* (100) face of bare copper, ordered monolayer of the carboxylic acid C13H23F3O2 (R-COOH → RCOO* + ½ H2, R = 12,12,12-trifluorododecyl): BEEF-vdW on rev-vdW-DF2 geometries (remark: this kind of calculation missed its lab check) coverage Γ of lowest E per molecule (tested at 3.16, 3.94 and 4.51) 4.51 molecules/nm²
* uncoated rutile-phase TiO₂(110), ordered monolayer of the alcohol C18H38O (R-OH → RO* + H*, R = octadecyl, H* on a surface anion): optB88-vdW on rev-vdW-DF2 geometries (remark: this kind of calculation missed its lab check; sensitive to the slab's thickness; at one density or more, not every molecule is bonded to the surface; at one density or more, protons moved, so the layer isn't quite the equation's product) coverage Γ of lowest E per molecule (tested at 2.61, 3.49 and 5.23) 3.49 molecules/nm²